We ran HSE06 with spin-orbit coupling on Ga3InMg4Sb4Se4 in Pm (donors: 5, acceptors: 5, bias: 0.3) and found that its calculated excess of its least direct gap over that gap is 0.03 eV and its density-of-states mass of the n side's electrons is 0.30 mₑ.
When a (100) slab of Co3P4Si2 in P21/c is calculated with DFT-r2SCAN, the surface energy is 1.42 J/m².
When BeF4MoO in P4/n is calculated with r2SCAN+U+rVV10, the calculated least direct gap is 1.34 eV.
We ran r2SCAN+rVV10 on ClI4NaO4W2 in Cc and found that its net magnetic moment is 0.00 μB per atom.
When B5H2Li3O10 in P41212 is calculated with DFT-r2SCAN, the density is 2.33 g/cm³, the energy above competing phases is -11 meV/atom and the cohesive energy is 5.80 eV/atom.
When Li2TiS3 in C2/c is calculated with DFT-r2SCAN, the electronic permittivity is 9.06, the lowest optical vibration at Γ is -32 cm⁻¹ and the highest vibration at Γ, with the longitudinal shift is 416 cm⁻¹.
We ran DFT-r2SCAN on C11b Si2W and found that its formation energy is -0.31 eV per atom. Experiment gives it a formation enthalpy of -22.4 kcal/mol (298 K).
When AgLa8LuO26Si6 in P3 is calculated with DFT-r2SCAN, the formation energy is -3.44 eV per atom.
We ran DFT-r2SCAN on As7Cd4CeLiSr4 in P63/mmc and found that its shear modulus is 33 GPa and its Young's modulus is 82 GPa.
We ran DFT-r2SCAN on CsInTe2 in I-4m2 and found that its formation energy is -0.89 eV per atom.
When a (110) slab of MgPo in F-43m is calculated with r2SCAN+rVV10, the ionization potential is 5.66 eV.
We ran r2SCAN+U on Mn2O9PbSi2Sr in Pca21 and found that its formation energy is -2.62 eV per atom.
We ran DFT-r2SCAN on BiLiS2 in Pnma and found that its static dielectric constant is 18.5.
When Ge2Si8Ta2W3 in I4/mmm is calculated with r2SCAN+rVV10, the volume is 14.1 Å³ per atom.
When AgCsF2 in P4/mmm is calculated with DFT-r2SCAN, the shear modulus is 15 GPa and the Young's modulus is 39 GPa.
When InPt2Sc in Fm-3m is calculated with DFT-r2SCAN, the volume is 17.5 Å³ per atom.
We ran DFT-r2SCAN on epsilon-Lu2S3 and found that its shear modulus is 35 GPa and its Young's modulus is 91 GPa.
We ran DFT-r2SCAN on F5O7Ta4 in C2/m and found that its bulk modulus is 171 GPa.
When a (110) slab of Al2Te4Zn in Pc is calculated with DFT-r2SCAN, the surface energy is 0.38 J/m².
When a (101) slab of NW7 in I4/m is calculated with DFT-r2SCAN, the work function is 4.41 eV.
We ran DFT-r2SCAN on Li3Al in Pm-3m and found that its ratio of the second-greatest to the greatest of the three principal plasma energies is 1, its share of sunlight that a flat surface absorbs is 14 %, its transmittance of daylight through a film 10 nm thick is 45 %, its plasmonic quality −ε1/ε2 at 633 nm is 3.23, its reflectance at 633 nm is 88 % and its contrast of the reflectance between polarisations at 633 nm is 0 points.
We ran DFT-r2SCAN on B16La3W4Y in Pm and found that its shear modulus is 185 GPa and its Young's modulus is 428 GPa.
We ran DFT-r2SCAN on NiAlO2 in C2/m and found that its net magnetic moment is 0.00 μB per atom.
When Os2RuZr3 in P-3m1 is calculated with phonons alone in r2SCAN, at 300 K, the mean free path of electrons at 300 K in r2SCAN is 47.1 nm.
We ran DFT-r2SCAN on HPSr2 in P21/c and found that its electronic permittivity by r2SCAN is 5.85.
When Ga2O5Pt in C2/m is calculated with DFT-HSE06, the calculated least direct gap is 3.69 eV.
When O5TiW in P4/nmm is calculated with DFT-HSE06, the volume is 13.9 Å³ per atom.
When a (111) slab of HfOZr in P21/c is calculated with DFT-r2SCAN, the work function is 3.11 eV.
We ran DFT-r2SCAN on CoGe in Pnma and found that its largest atomic moment is 1.03 μB, its magnetisation is 0.00 T and its lead of parallel spins over the best other order is -55 meV per magnetic atom.
When O5V2 in C2 is calculated with DFT-r2SCAN, the electronic permittivity is 6.98. When O5V2 (Pmmn) is measured, the electronic permittivity is 4.
We ran DFT-r2SCAN on a (100) slab of CsNbO13Ti3Zr2 in P-1 and found that its ionization potential is 6.13 eV.
When ordered W0.5Mo0.5B2 in R3m is calculated with DFT-r2SCAN, the bulk modulus is 324 GPa.